{"compound": "InGaZnO4 quenched into the amorphous state at 3 K ps⁻¹", "system": "O atom (bonded to 2 Ga and 1 Zn; 3.14 Å from the defect) at interstitial H (charge -1; as H on metal; nearest metals In at 1.9 Å, In at 2.0 Å, Ga at 2.7 Å, Ga at 2.8 Å and Zn at 3.0 Å)", "method": "r²SCAN", "remark": "such values missed their lab check; a learned potential made the glass; usually not the lowest form at this charge", "quadrupole coupling C_Q of ¹⁷O [MHz]": 5.43, "field-gradient asymmetry η": 0.49}
{"compound": "unsupported ultrathin film of rutile-phase TiO2 (P42/mnm) consisting of 6 cation planes parallel to (101)", "system": "bare slab subjected to a biaxial strain of +2%", "method": "HSE06 on r²SCAN+rVV10 geometries", "remark": "not checked against measurements; the k-mesh can miss a band edge", "ionisation energy (mean of both faces) [eV]": 7.61, "electron affinity (mean of both faces) [eV]": 4.00, "calculated band gap (counting any surface states) [eV]": 3.61}